Simulation summary

Task: estimate the optB88-vdW//r²SCAN+rVV10 result for the reaction O-H* + MoF6 → O-MoF5* + HF at a full inhibitor layer of bis(dimethylamino)dimethylsilane (bound by SiMe2(NMe2)2 + H* → SiC4H12N* + C2H7N; 1.8 per nm²), less one molecule per cell, on amorphous Al2O3 film surface with an areal OH density of 7.2/nm² (1.11 nm² surface unit cell) (remark: not checked against measurements; one patch of a glass that a learned potential made; the slab has a lower form).
Answer: shift of the transition-state energy by the inhibitor, inhibited less uninhibited surface, each at its best site -0.07 eV

Q: What does rev-vdW-DF2//r²SCAN+rVV10 give for the reaction TiBr4 → TiBr3* + Br* at a full inhibitor layer of (dimethylamino)trimethylsilane (bound by SiMe3(NMe2) → SiC5H14N* + ½ H2; 1.9 per nm²) on clean Ru(0001) surface (1.57 nm² surface unit cell) (remark: not checked against measurements; the inhibitors move aside, over an unknown barrier)?
A: The ΔE, separated reactants → adsorbed products is -2.29 eV.

Task: estimate the optB88-vdW//r²SCAN+rVV10 result for the reaction [C3H5O]* + HfCl4 → Cl* + [C3H5O]HfCl3 at a full inhibitor layer of acetone (bound by acetone → C3H5O* + ½ H2; 4.7 per nm²) on bare W(110) (1.48 nm² cell) (remark: not checked against measurements; the top may be a constrained point on the way into the layer).
Answer: ETS − E(separated reactants) -0.44 eV

Task: estimate the transition-state theory on rev-vdW-DF2//r²SCAN+rVV10 result for tetrakis(dimethylamido)hafnium adsorbed on a full inhibitor layer of isopropanol (bound by iPrOH + OH* → C3H7O* + H2O; 5.0 per nm²), less one molecule per cell, on amorphous HfO2 with 6.7 OH per nm² (1.19 nm² cell, gas at 10 Pa) (remark: not checked against measurements; one patch of a glass that a learned potential made; with estimated vibrations).
Answer: log10 of the equilibrium fractional coverage by the intact molecule at 250 °C, ignoring reactions -10.1

Task: estimate the HSE06-D3(BJ)//r²SCAN+rVV10 result for the reaction [C6H5O]* + HfCl4 → Cl* + [C6H5O]HfCl3 at a full inhibitor layer of phenol (bound by phenol → C6H5O* + H*; 1.7 per nm²) on amorphous Si3N4, surface groups: 4.3 NH2/nm² + 4.3 NH/nm² (1.16 nm² surface unit cell) (remark: not checked against measurements; its edge-sharing tetrahedra may be unusually reactive; one patch of a glass that a learned potential made; the slab has a lower form).
Answer: ETS − E(separated reactants) -0.12 eV, ETS − EIS, with the adsorbed state as initial state (IS) 2.11 eV, ΔE, separated reactants → adsorbed products -0.92 eV and overall energy change of reaction from isolated reactants to isolated products 0.43 eV

Task: estimate the transition-state theory on ωB97M-V//r²SCAN+rVV10 result for bis(1-dimethylamino-2-propoxo)copper adsorbed on amorphous SiO2 film surface with an areal OH density of 4.1/nm² (in-plane cell area 1.45 nm², pressure of the gas 10 Pa) (remark: not checked against measurements; one patch of a glass that a learned potential made; the slab has a lower form).
Answer: log10 of the equilibrium fractional coverage by the intact molecule at 250 °C, ignoring reactions 0.0

Task: estimate the transition-state theory on optB88-vdW//r²SCAN+rVV10 result for the reaction MoCl5 → MoCl4* + Cl* at a full inhibitor layer of hexanethiol (bound by HexSH → C6H13S* + ½ H2; 5.6 per nm²), less one molecule per cell, on clean TiN(100) (in-plane cell area 1.78 nm², pressure of the gas 10 Pa) (remark: not checked against measurements; from a constrained structure, not a true saddle; the adsorbed precursor is ionized, so this holds only at about one per cell; the inhibitors move aside, over an unknown barrier; the top may be a constrained point on the way into the layer; with estimated vibrations).
Answer: common logarithm of the forward reaction rate coefficient (per second, from the adsorbed state) at 400 °C 6.8

Task: estimate the transition-state theory on optB88-vdW//r²SCAN+rVV10 result for the reaction [C5H7O2]* + MoF6 → F* + [C5H7O2]MoF5* at a full inhibitor layer of acetylacetone (enol) (bound by Hacac → C5H7O2* + ½ H2; 3.3 per nm²) on clean Mo(110) surface (in-plane cell area 1.54 nm², pressure of the gas 10 Pa) (remark: not checked against measurements; each molecule is taken to wait as the bound ion; the adsorbed precursor is ionized, so this holds only at about one per cell; the product can fall back, so it assumes a further step that takes 1 s; with estimated vibrations).
Answer: log10 of the net turnover frequency in s⁻¹ at 250 °C, neglecting competing reactions -15.4, log10 of the net turnover frequency in s⁻¹ at 400 °C, neglecting competing reactions -9.8 and log10 of the net turnover frequency in s⁻¹ at 550 °C, neglecting competing reactions -8.4

Q: What does transition-state theory on optB88-vdW//r²SCAN+rVV10 give for the reaction C4H9S* → C4H8S + H* at a full inhibitor layer of diethyl sulfide (bound by Et2S → C4H9S* + ½ H2; 2.7 per nm²) on clean Cu(111) surface (1.48 nm² surface unit cell) (remark: r2SCAN+rVV10 missed its lab check on layers' densities and losses; faster ways of decomposing weren't searched)?
A: The log10 of the net turnover frequency in s⁻¹ at 150 °C, neglecting competing reactions is -0.4, the log10 of the net turnover frequency in s⁻¹ at 250 °C, neglecting competing reactions is 2.2, the log10 of the net turnover frequency in s⁻¹ at 350 °C, neglecting competing reactions is 4.0 and the log10 of the net turnover frequency in s⁻¹ at 450 °C, neglecting competing reactions is 5.3.

Task: estimate the optB88-vdW//r²SCAN+rVV10 result for the reaction Ru(chd)(CO)3 → C9H7O3Ru* + H* (by C-H scission; Ru(chd)(CO)3 = tricarbonyl(1,3-cyclohexadiene)ruthenium) on disordered RuO2 layer on Ru(0001), with 3.8 OH per nm² (a model of ruthenium's native oxide) (1.57 nm² cell) (remark: r2SCAN+rVV10 missed its lab check on barriers; a lower, reacted state exists; its electronic state is in doubt; one patch of a glass that a learned potential made).
Answer: ETS − EIS, with the adsorbed state as initial state (IS) 1.10 eV

Q: What does transition-state theory on rev-vdW-DF2//r²SCAN+rVV10 give for the reaction Ru(EtCp)(dmpd) → C14H19Ru* + H* (by C-H scission; Ru(EtCp)(dmpd) = (2,4-dimethylpentadienyl)(ethylcyclopentadienyl)ruthenium) on bare TiSi2 (C54) (001) (in-plane cell area 1.57 nm², pressure of the gas 10 Pa) (remark: this method missed its lab check on sticking probabilities; a higher saddle may lie on the way; its electronic state is in doubt; the adsorbed molecule has a nearly broken bond; the slab has a lower form; with estimated vibrations)?
A: The Arrhenius activation energy of the reaction from the adsorbed state at 250 °C is 0.68 eV and the common logarithm of the forward reaction rate coefficient (per second, from the adsorbed state) at 250 °C is 6.8.

Q: What does transition-state theory on optB88-vdW//r²SCAN+rVV10 give for the reaction RuCp2 → Ru(C5H5)* + C5H5* (RuCp2 = bis(cyclopentadienyl)ruthenium) on bare Co(0001) (0.84 nm² cell, gas at 10 Pa) (remark: r2SCAN+rVV10 missed its lab check on sticking probabilities; a higher saddle may lie on the way; crowded by its periodic images; the adsorbed molecule has a nearly broken bond; the product can fall back, so it assumes a further step that takes 1 s)?
A: The log10 of the net turnover frequency in s⁻¹ at 150 °C, neglecting competing reactions is 2.7, the log10 of the net turnover frequency in s⁻¹ at 250 °C, neglecting competing reactions is 3.9, the log10 of the net turnover frequency in s⁻¹ at 350 °C, neglecting competing reactions is 3.7 and the log10 of the net turnover frequency in s⁻¹ at 450 °C, neglecting competing reactions is 2.1.